Simulation summary

Mg2SnGeN4 (space group Pc) (temperature: 300, bands: hse06, carriers: electrons, doping: 19) was studied in derived from AMSET without the carriers' screening of phonons (r²SCAN's bands fitted to HSE06's, with spin-orbit coupling), and from the phonons' Boltzmann equation (r²SCAN), where its zT_max (n-type, 300 K, calculated κ$_{lat}$) equals 0.0028.